Simulation summary

Within r2SCAN+rVV10, triclinic C₁₄H₁₈Fe (#2) is found to have a Fe 3d electron count per atom (filled states) of 6.7, a DOS-weighted average of E − E_VBM over occupied Fe 3d states of -1.55 eV, a C 2p electron count per atom (filled states) of 3.2, a DOS-weighted average of E − E_VBM over occupied C 2p states of -6.82 eV, a H 1s electron count per atom (filled states) of 0.6 and a DOS-weighted average of E − E_VBM over occupied H 1s states of -6.58 eV.

CuGaBr4 (P-42c) was studied in r2SCAN+rVV10, where its basal-plane hole effective mass equals 7.0 m_e and its hole effective mass along [001] equals 3.9 m_e.

Within DFT (r2SCAN), orthorhombic Au1 Ga1 Sr2 (#38) is found to have an electronic density of states N(EF) with SO coupling of 0.76 per eV per atom.

Within DFT (r2SCAN), orthorhombic La1 S3 V1 (#62) is found to have a conduction-band effective mass of 2.00 m_e.

monoclinic Pd1 Sr1 Te3 Zr1 (#11) was studied in r2SCAN+rVV10, where its ħω_p equals 0.81 eV, its r.m.s. Fermi speed equals 2.57 ×10⁵ m/s, its ρλ equals 210 ×10⁻¹⁶ Ω m², its lowest plasma frequency ωp equals 0.50 eV, its ωp,max equals 1.05 eV and its figure of merit ρλ along the optimal transport axis equals 133 ×10⁻¹⁶ Ω m².

Within DFT (r2SCAN), Rb2Pb2Ti2O7 (P-3m1) is found to have a Rb 4p electron count per atom (filled states) of 6.0, a DOS-weighted average of E − E_VBM over occupied Rb 4p states of -8.91 eV, a Pb 6s electron count per atom (filled states) of 1.6, a DOS-weighted average of E − E_VBM over occupied Pb 6s states of -5.30 eV, a Pb 6p electron count per atom (filled states) of 1.2 and a DOS-weighted average of E − E_VBM over occupied Pb 6p states of -2.08 eV.

orthorhombic Ir1 Mo3 Nb4 (#47) was studied in DFT (r2SCAN), where its real dielectric function ε1(633 nm) equals -11 and its dielectric loss factor ε″ at 633 nm wavelength equals 36.

Within r2SCAN+rVV10, rhombohedral Np1 Se6 Tl8 (#148) is found to have a ⟨q_Bader⟩(Tl) of 0.46 e, a ⟨q_Bader⟩(Np) of 1.86 e and a ⟨q_Bader⟩(Se) of -0.92 e.

monoclinic Fe1 Li2 O7 P2 (#15) was studied in r2SCAN+U, where its atomic volume equals 13 Å^3/atom.

BaEuCu2Te2F2 (P4mm) was studied in r2SCAN shifted to the HSE06 gap, where its refractive index perpendicular to the c axis at 589 nm equals 2.68 and its index of refraction for c-polarized light (589 nm) equals 2.50.

Within DFT (r2SCAN), orthorhombic F11 Sc2 Zr1 (#72) is found to have an electron effective mass mn* (density of states) of 19 m_e, an effective density of states in the conduction band at room temperature of 2.1e+21 cm⁻³, a ΔE to next CB (same spin) of 0.00 eV, a separation between the spin-up and spin-down conduction band minima of 4.75 eV, a hole effective mass mp* of 4.3 m_e and a hole DOS mass mdh of 2.7 m_e.

MgTiCo2 (Fm-3m) was studied in DFT (r2SCAN), where its shortest Mg–Co bond length equals 2.58 Å and its shortest Ti–Co bond length equals 2.58 Å.

monoclinic B2 H1 O9 P2 Rb1 (#14) was studied in DFT (r2SCAN), where its average Bader volume of Rb equals 27.5 Å³, its average Bader volume of H equals 1.1 Å³, its average Bader volume of B equals 1.1 Å³, its average Bader volume of P equals 2.7 Å³ and its average Bader volume of O equals 15.6 Å³.

monoclinic Al10 Ba3 O20 Pd1 (#12) was studied in r2SCAN shifted to the HSE06 gap, where its direct absorption onset at α = 1 μm⁻¹ equals 4.41 eV, its calculated absorption onset energy minus bandgap equals 0.45 eV, its direct absorption onset at α = 10 μm⁻¹ equals 4.72 eV, its α_dir(589 nm) equals 0.00 per μm and its ideal solar conversion efficiency of a 0.5 micron thick PV cell without phonon-assisted absorption equals 0.0 %.

Within r2SCAN shifted to the HSE06 gap, monoclinic ordered Cs₀.₅Na₀.₅RuO₄ (#12) is found to have a refractive index at 589 nm in a direction 44° from the a axis of 1.93, a refractive index at 589 nm in a direction 43° from the b axis of 1.93 and a principal index of refraction at λ = 589 nm with vibration direction 17° from c of 2.00.

Pd2AgZn3 (P4/mmm) was studied in DFT (r2SCAN), where its stiffness coefficient c11 equals 176 GPa, its stiffness coefficient c12 equals 104 GPa, its stiffness coefficient c13 equals 130 GPa, its stiffness coefficient c33 equals 136 GPa, its stiffness coefficient c44 equals 73.0 GPa and its stiffness coefficient c66 equals 52.1 GPa.